Computed values

With DFT-r2SCAN, we obtain for the (110) facet of ordered FeGe0.5Si0.5 (P4/mmm, tetragonal) (film thickness 5.9 Å) a net magnetic moment μ of 0.97 μB/atom.
With DFT-r2SCAN, we obtain for the uranium vanadium oxide UV2O6 (C2/m, monoclinic) a net magnetic moment μ of 0.44 μB/atom.
Calculations on VPd5 (Cmmm) with BEEF-vdW yield a net magnetic moment μ of 0.18 μB/atom.
With HSEsol, we obtain for the (100) facet of Ti-Ni-Al compound TiNi3Al4 (I4/mmm, tetragonal) (film thickness 9.7 Å) a net magnetic moment μ of 0.27 μB/atom.
With DFT-r2SCAN, we obtain for the Fe-Pt compound Fe3Pt (P6_3/mmc, hexagonal) a net magnetic moment μ of 2.31 μB/atom. Measurements on Fe3Pt (Cu3Au type, Pm-3m) find a saturation moment per atom of 2.24 μB (0 K, ordered state).
Calculations on the (100) facet of UCuPO (P4/nmm, tetragonal) (film thickness 3.7 Å) with DFT-HSE06 yield a net magnetic moment μ of 0.50 μB/atom.
Calculations on a nanosheet of CuB2C8N8 (copper(II) tetracyanoborate) (C2/m, monoclinic) (thickness of 2 layers) with HSEsol yield a net magnetic moment μ of 0.05 μB/atom.
Calculations on the (110) facet of W-Ir-Co compound WIr3Co2 (C2/m, monoclinic) (film thickness 7.6 Å) with DFT-PBEsol yield a net magnetic moment μ of 0.48 μB/atom.